Simulation summary

We ran r2SCAN+rVV10 on Ta (110) [Im-3m] on an IrSb3 (110) [Im-3] substrate and found that its shortest nearest-neighbor distance across the interface is 2.66 angstrom.
When the MgTe (10-10) [P63mc]/Sr2PdO3 (101) [Immm] heterointerface is calculated with r2SCAN+rVV10 with HSE06 band edges, the valence band step from Sr2PdO3 to MgTe is 0.720 eV and the conduction band step from Sr2PdO3 to MgTe is 1.80 eV.
We ran r2SCAN+rVV10 with HSE06 band edges on the In2O3 (110) [Ia-3]/Na2Te (110) [Fm-3m] heterointerface and found that its valence band step from Na2Te to In2O3 is -1.78 eV and its conduction band step from Na2Te to In2O3 is -1.90 eV.
When Ta3V2Cr4 (Imma) is calculated with GGA-PBEsol, the mass density is 11.38 g/cm^3, the energy relative to competing phases is -2 meV/atom and the density of states at the Fermi level is 0.57 per eV per atom.
We ran r2SCAN+rVV10 with HSE06 band edges on the MgS (100) [Fm-3m]/MnTe (10-12) [P63/mmc] heterointerface and found that its valence band step from MnTe to MgS is -2.22 eV and its conduction band step from MnTe to MgS is 0.554 eV.
We ran r2SCAN+rVV10 on ZrCo2Si2 (I4/mmm) (partner: Cu(111)) and found that its Wad on Cu(111) (r²SCAN+rVV10) is 3.16 J/m2 and its r2SCAN+rVV10 wetting ratio with Cu(111) is 0.85.
We ran r2SCAN+rVV10 with HSE06 band edges on the CaO (100) [Fm-3m]/GeAsSe (001) [Pnna] heterointerface and found that its valence band step from GeAsSe to CaO is 0.351 eV and its conduction band step from GeAsSe to CaO is 3.39 eV.
We ran r²SCAN on Sc6GaBi (P4/mmm) (partner: MgO(001)) and found that its work of adhesion to MgO(001) (r2SCAN) is 1.58 J/m2.
We ran r2SCAN+rVV10 on Bi12SiO20 (110) [I23] on a Na2Te (110) [Fm-3m] substrate and found that its work of separation per unit area is 0.711 J/m2, its shortest nearest-neighbor distance across the interface is 2.26 angstrom and its interface dipole barrier is 0.374 eV.
We ran r2SCAN+rVV10 on Si3N4 (10-10) [P31c] on a Cu3TaS4 (110) [P-43m] substrate and found that its work of separation per unit area is 1.59 J/m2, its shortest nearest-neighbor distance across the interface is 1.98 angstrom and its interface dipole barrier is 0.0792 eV.
We ran r2SCAN+rVV10 on Au (111) [Fm-3m] on a GeTe (11-20) [R3m] substrate and found that its shortest nearest-neighbor distance across the interface is 2.54 angstrom and its interface dipole barrier is 0.641 eV.
When Nb(110) on Sr2TiO4(001) (K2NiF4 structure) is calculated with r2SCAN+rVV10, the separation between the metal and substrate slabs is 2.39 angstrom.
We ran r2SCAN+rVV10 on PdCoO2 (01-15) [R-3m] on a Nb2Se (001) [C2/m] substrate and found that its work of separation per unit area is 2.57 J/m2, its shortest nearest-neighbor distance across the interface is 2.08 angstrom and its work function of PdCoO2 minus that of Nb2Se is 0.548 eV.
We ran r2SCAN+rVV10 with HSE06 band edges on the CuI (100) [F-43m]/PbTiO3 (100) [Pm-3m] heterointerface and found that its valence band step from PbTiO3 to CuI is 1.40 eV and its conduction band step from PbTiO3 to CuI is 1.25 eV.
We ran r2SCAN+rVV10 with HSE06 band edges on the CaS (100) [Fm-3m]/Ca2ZnN2 (001) [I4/mmm] heterointerface and found that its valence band step from Ca2ZnN2 to CaS is -2.29 eV and its conduction band step from Ca2ZnN2 to CaS is -0.494 eV.
We ran r2SCAN+rVV10 on Fm-3m Pt(110) on Fm-3m CdO(100), fit 2 and found that its shortest nearest-neighbor distance across the interface is 2.19 angstrom and its interface dipole barrier is 1.26 eV.
We ran r2SCAN+rVV10 with HSE06 band edges on P-62m TaN(10-10) on F-43m BeTe(110) (remark: this method failed a lab check: a barrier's change between two metals on one substrate) and found that its Schottky barrier to the conduction band is 2.02 eV and its Schottky barrier to the valence band is 0.363 eV.
We ran HSE06 + SOC on CdSe1−xTex (x = 0.6875)/In0.75Al0.25As0.375Sb0.625 grown on CdSe0.6875Te0.3125(110) (remark: this method failed a lab check: barrier for electrons) and found that its conduction band step from CdSe0.3125Te0.6875 to In0.75Al0.25As0.375Sb0.625 is -0.102 eV.
We ran r2SCAN+rVV10 on SrF2 (111) [Fm-3m] on a Li2CeP2 (0001) [P-3m1] substrate and found that its work of separation per unit area is 1.02 J/m2, its shortest nearest-neighbor distance across the interface is 1.80 angstrom and its interface dipole barrier is 0.168 eV.
When Ru dissolved in Cu at 600 K is calculated with r²SCAN, the segregation free energy at grain boundaries (ΔF_seg) is -0.176 eV, the grain boundary segregation energy for the lowest-energy site is -0.251 eV and the ΔV per solute atom is 3.06 Å3.
When In0.8125Ga0.1875As0.5625P0.4375/In0.5Al0.5As0.75P0.25 grown on InP(001) is calculated with HSE06 + SOC, the conduction band step from In0.8125Ga0.1875As0.5625P0.4375 to In0.5Al0.5As0.75P0.25 is 0.524 eV, the valence band step from In0.5Al0.5As0.75P0.25 to In0.8125Ga0.1875As0.5625P0.4375 is 0.184 eV, the theoretical Eg(In0.8125Ga0.1875As0.5625P0.4375) is 0.880 eV and the theoretical Eg(In0.5Al0.5As0.75P0.25) is 1.59 eV.
We ran r²SCAN on ZrO2 with a La3Pt overlayer (remark: a learned potential made the glass; this method failed a lab check: effective work function on HfO₂) and found that its gate electrode EWF is 3.54 eV.
When the InAs (111)A [F-43m]/Zn2SiO4 (21-31) [R-3] heterointerface is calculated with r2SCAN+rVV10 with HSE06 band edges, the valence band step from Zn2SiO4 to InAs is 3.19 eV and the conduction band step from Zn2SiO4 to InAs is -1.37 eV.
We ran r2SCAN+rVV10 on Pd3S (110) [Cmcm] on a NiSi (111) [Pnma] substrate and found that its work of separation per unit area is 3.56 J/m2, its shortest nearest-neighbor distance across the interface is 2.20 angstrom and its work function of Pd3S minus that of NiSi is 0.456 eV.